First-principles data

crystal & space group & system & method & remark & result & experimental value \\
\hline
Cs$_{3}$RbBr$_{2}$I$_{2}$ & R$\bar{3}$m & (10$\bar{1}$0) facet, slab thickness = 4.5 Å & DFT (PBE) & doubtful: it includes the strain energy of another functional's geometry & surface formation energy 0.17 J m⁻² & - \\
TiAl3 & C2/m & neutral Ti vacancy, 24-atom cell & r2SCAN meta-GGA & - & avg. 1NN radial relaxation around the defect (+ outward, − inward) 0.000 angstrom; displacement d$_{max}$ of the most displaced host atom 0.063 angstrom & - \\
PbCaTi$_{2}$O$_{6}$ & I$\bar{4}$2m & - & MACE-MPA-0 (machine-learned potential) & - & volume 12.1 Å^3/atom & - \\
Na$_{3}$BiSe$_{4}$ & I$\bar{4}$3m & neutral bismuth-site vacancy, 32-atom host supercell & r2SCAN meta-GGA & doubtful & net magnetic moment of the simulation cell (spin only) 0.257 μ_B; max. atomic spin moment m$_{s}$ 0.029 μ_B & - \\
ordered Hf$_{0.5}$Ti$_{0.5}$Ga$_{2}$ & I$\bar{4}$m2 & indium substituting for gallium (next to 6 Ga, 2 Hf and 4 Ti), site fraction 1/16 & r²SCAN+SOC & - & density of states N(E) averaged over approximately E$_{F}$ ± 0.4 eV 0.336 states/eV per atom & - \\
beta-silicon nitride & P6$_{3}$/m & (0001) facet, slab thickness = 7.3 Å & DFT-LDA & doubtful: it includes the strain energy of another functional's geometry & surface formation energy 3.06 J m⁻² & Si3N4 (phase not stated): mean surface energy = 1.8 J/m² (clean powder surface) \\
Bi2SSeTe & R3m & sheet, 1 layer & optB88-vdW & doubtful & CBM depth below vacuum 4.53 eV & - \\
ordered WSe$_{1.5}$Te$_{0.5}$ & P3m1 & neutral selenium-site vacancy (site 3 of 3), 24-atom host supercell & PBE0@PBE & - & theoretical largest eigenvalue gap in the neighborhood of the Fermi level 1.575 eV; theoretical highest occupied to lowest unoccupied eigenvalue gap 1.575 eV & - \\
SnZnSeTe & R3m & (11$\bar{2}$0) facet, slab thickness = 4.1 Å & DFT (PBEsol) & - & valence band maximum below the vacuum level 5.02 eV & - \\
Nb$_{6}$PtAu & Pm$\bar{3}$ & - & DFT (PBEsol) & - & density of states N(E) averaged over approximately E$_{F}$ ± 0.4 eV 1.062 states/eV per atom; arithmetic mean of the Voigt and Reuss shear moduli 86.44 GPa; Young's modulus E in the Hill approximation 228.8 GPa; ν$_{H}$ 0.323; longitudinal wave speed c$_{L}$ in a polycrystal 5.374 km/s; shear sound speed (polycrystalline) 2.745 km/s & - \\
YSc$_{2}$N$_{3}$ & P4/mmm & neutral yttrium-site vacancy, 48-atom host supercell & r²SCAN+rVV10 & doubtful: the moment doesn't fit the electron count, so bands are partly filled on this k-mesh & net magnetic moment of the simulation cell (spin only) 2.325 μ_B; max. atomic spin moment m$_{s}$ 0.291 μ_B & - \\
Nb2CN & C2/m & - & DFT (PBE) & - & density of states N(E) averaged over approximately E$_{F}$ ± 0.4 eV 0.377 states/eV per atom & - \\
IrRhCu$_{6}$ & P$\bar{6}$m2 & - & DFT (PBEsol) & - & lattice parameter a 5.166 angstrom; unit-cell parameter c 4.181 angstrom & - \\
Ga3AlIn2Sb6 & Cm & - & r2SCAN meta-GGA & - & D$_{calc}$ 6.665 g/cm³; average nearest-neighbour interatomic distance 2.840 angstrom; lattice parameter a 6.339 angstrom; unit-cell parameter b 17.02 angstrom; unit-cell parameter c 6.367 angstrom; conventional-cell β 119.8 ° & - \\
sodium yttrium sulfide & R$\bar{3}$m & magnesium substituting for sodium, site fraction 1/7 & DFT (PBE) & - & substitution energy 1.14 eV & - \\
NaLiV2O6 & C2/c & - & DFT (PBEsol) & - & mean Na–neighbor distance (6 nearest neighbors) 2.413 angstrom; mean Li–neighbor distance (6 nearest neighbors) 2.347 angstrom & - \\
IrPt$_{4}$ & I4/m & gallium substituting for platinum, 6.25% Ga-doped & DFT (PBE) & - & lattice parameter a 6.231 angstrom; unit-cell parameter c 3.949 angstrom; average of the 12 shortest interatomic distances from the doping site 2.768 angstrom; atomic volume change ΔΩ/Ω$_{0}$ -0.299 % & - \\
PtCoO$_{2}$ & R$\bar{3}$m & (11$\bar{2}$0) facet, slab thickness = 7.0 Å & SevenNet-0 (machine-learned potential) & - & surface formation energy 0.59 J m⁻² & - \\
MnWCoNi & Fmmm & - & MACE-MPA-0 (machine-learned potential) & - & E$_{form}$ -0.02 eV/atom & - \\
Ta$_{3}$MoS$_{8}$ & Cm & - & PBE+D3(BJ) & - & E$_{form}$ -1.13 eV/atom & - \\
Pt$_{2}$Ni$_{3}$ & C2/m & (001) facet, slab thickness = 4.1 Å & DFT (PBEsol) & - & density of states N(E) averaged over approximately E$_{F}$ ± 0.2 eV 1.761 states/eV per atom; spin polarization near E$_{F}$ -66.71 %; max. atomic spin moment m$_{s}$ 0.896 μ_B & - \\
ThPd4Al8 & C2/m & Ag substituting for Pd, 1 in 8 & optB88-vdW & - & density of states N(E) averaged over approximately E$_{F}$ ± 0.4 eV 0.333 states/eV per atom & - \\
aluminum monoxycarbide & P$\bar{6}$m2 & (11$\bar{2}$0) facet, slab thickness = 10.4 Å & r2SCAN meta-GGA & - & CBM depth below vacuum 2.65 eV & - \\
Ti2InN3 & P-3m1 & (10-10) surface, 10.6 Å film & DFT (PBEsol) & - & work function Φ 3.75 eV & - \\